DFT results

Compound  Symmetry  Method  Result
K4(SO4)Te  P3m1  HSE06  theoretical smallest direct gap 3.95 eV
Sr3Sn2O7  Cmcm  HSE06  theoretical smallest direct gap 4.26 eV; theoretical electronic band gap Eg with SOC included 4.15 eV; mass per unit volume 6.00 g/cm^3; formation energy with respect to competing phases 2 meV atom⁻¹
Ba3 Cl2 O5 Sc2  I4/mmm, no. 139  HSE06  theoretical smallest direct gap 5.47 eV
Au1 Cs3 Se2  R3̄c, no. 167  HSE06  theoretical smallest direct gap 2.86 eV